## Ni2GaGe (P21, monoclinic)
r2SCAN results
calculated density: 8.71 g/cm3
decomposition energy ΔEd (compound minus competing phases): 61 meV atom⁻¹
cohesive energy: 4.28 eV per atom
total density of states (TDOS) at EF: 0.42 per eV per atom